| Compound | Case | Functional | Remark | Result |
|---|---|---|---|---|
| amorphous Al₂O₃ surface bearing 7.2 OH groups per nm² | reaction MoCl5 → MoCl4* + Cl* at a full inhibitor layer of butyl(dimethylamino)dimethylsilane (bound by SiMe2(nBu)(NMe2) + H* → SiC6H15* + C2H7N; 2.7 per nm²), less one molecule per cell,, cell footprint 1.11 nm² | r2SCAN+rVV10 | not checked against measurements; one patch of a glass that a learned potential made; the reference layer relaxed to a lower form; the slab has a lower form | reaction energy (from the separated reactants to the adsorbed products) -0.84 eV |
| reaction Mo((CH3)3CN)* + O* → Mo(CH3C(CH2)(CH3)N)* + OH* on Mo(321) | - | optB88-vdW//rev-vdW-DF2 | this method puts whole depositions too far uphill | reaction energy (each species adsorbed separately) 0.42 eV |